Simulation summary

La2CoO5 (P1) by r²SCAN+U → conduction-band effective mass 1.50 m_e
AgRhF6 (P-1) by r2SCAN meta-GGA → conduction-band effective mass 2.60 m_e
tetragonal Na4IrO4 (I4/m) by r2SCAN meta-GGA → conduction-band effective mass 13.00 m_e
monoclinic C4H4BrN2O3Rb (P21/c) by r²SCAN+rVV10 → conduction-band effective mass 8.10 m_e